Benchmark for MnSiO3 (I41/a)

Density. Calculations give 4.31 g/cm³ with r2SCAN+U. Experiment gives 4.32 g/cm³ (tetragonal garnet).